Calculated properties

compound & case & theory & remark & force pulling the H2O back (at 11.8 fs) [eV/Å] & force pulling the H2O back (at 25.3 fs) [eV/Å] & force pulling the H2O back (at 40.3 fs) [eV/Å] & force pulling the H2O back (at 59.8 fs) [eV/Å] & force pulling the H2O back (at 85.3 fs) [eV/Å] & force pulling the H2O back (at 119.8 fs) [eV/Å] \\
\hline
rearranged form of bare monoclinic HfO2(001), then modified (added HCl: 11.4 per nm²) & recoil ejection of H2O from the surface, recoil: 1.796 eV to whole H2O, direction: outward normal, surface attachment: 1 O-Hf bond, depth of group's O below highest atom: 2.31 Å, cell: 1.06 nm², temperature: 0 K, one trajectory & r²SCAN molecular dynamics & may be off, as the trajectory didn't conserve energy well & 0.61 & 0.83 & 0.79 & 0.53 & 0.32 & 0.12 \\